DFT results

| Compound | Space group | System | Theory | Remark | Result | lab value |
|---|---|---|---|---|---|---|
| chalcopyrite AgGaTe<sub>2</sub> | - | temperature: 300 | HSE06 hybrid DFT | - | lattice thermal conductivity (LTC) along the highest-LTC direction, HSE06-BTE, 300 K 2.09 W/m-K; isotropic average of κ<sub>l</sub> at 300 K in the absence of isotopic disorder (HSE06 Boltzmann transport calculation) 2.09 W/m-K; relative weight of the four-phonon channel in the scattering of phonons that carry heat, from HSE06-based Boltzmann transport at 300 K 21.5 %; Λ<sub>50</sub> at 300 K (phonon BTE, HSE06) 103.1 nm; κ<sub>lat</sub> (a axis, 300 K, HSE06 BTE) 2.09 W/m-K; lattice thermal conductivity κ<sub>b</sub> at 300 K from HSE06 BTE calculations 2.09 W/m-K | thermal conductivity = 1 W/(m K) (chalcopyrite, 300 K) |
| half-Heusler ZrIrAs | - | temperature: 300 | HSE06 hybrid DFT | - | lattice thermal conductivity (LTC) along the highest-LTC direction, HSE06-BTE, 300 K 15.74 W/m-K; isotropic average of κ<sub>l</sub> at 300 K in the absence of isotopic disorder (HSE06 Boltzmann transport calculation) 16.15 W/m-K; relative weight of the four-phonon channel in the scattering of phonons that carry heat, from HSE06-based Boltzmann transport at 300 K 3.6 %; Λ<sub>50</sub> at 300 K (phonon BTE, HSE06) 58.4 nm; κ<sub>lat</sub> (a axis, 300 K, HSE06 BTE) 15.74 W/m-K; lattice thermal conductivity κ<sub>b</sub> at 300 K from HSE06 BTE calculations 15.74 W/m-K | - |
| Cu1 Gd3 O6 | P-1, no. 2 | temperature: 300 | HSE06 hybrid DFT | without scattering by spins | lattice thermal conductivity (LTC) along the highest-LTC direction, HSE06-BTE, 300 K 3.92 W/m-K; isotropic average of κ<sub>l</sub> at 300 K in the absence of isotopic disorder (HSE06 Boltzmann transport calculation) 3.51 W/m-K; κ<sub>lat</sub> (a axis, 300 K, HSE06 BTE) 3.73 W/m-K; lattice thermal conductivity κ<sub>b</sub> at 300 K from HSE06 BTE calculations 3.77 W/m-K; c-axis lattice thermal conductivity at 300 K from the Boltzmann transport equation with HSE06 2.96 W/m-K | - |
| Al1 Li1 Se2 | I-42d, no. 122 | - | HSE06 hybrid DFT | - | lattice thermal conductivity (LTC) along the highest-LTC direction, HSE06-BTE, 300 K 14.48 W/m-K | - |